In3GaAl4O12 in R3, No. 146 by revPBE → theoretical smallest direct gap 2.875 eV